Computed values

According to HSE06 ΔSCF on r2SCAN+rVV10 geometries, a surface P atom (bonded to 3 In, and to O of the adsorbate; 0.1 Å below the adsorbate-free surface's top heavy atom) beside reacted N2O (split into N2 (with no bond to the surface) and O (on P)) on clean InP(110) surface (surface coverage 0.68 nm⁻²) (remark: its lab check passed, but had no case like this; other products may be lower) has a P 2p3/2 binding energy (referenced to the vacuum level of the adsorbate-free surface, calibrated to one measured line) of 134.63 eV and a P 2p3/2 core-level shift with respect to the substrate line of 1.29 eV.